Within r2SCAN+U, AuV2O6 (space group P-1) is found to have a bulk modulus of 32 GPa.

CuInSiSe4 (space group I-4) was studied in r2SCAN+rVV10, where its bulk modulus equals 42 GPa.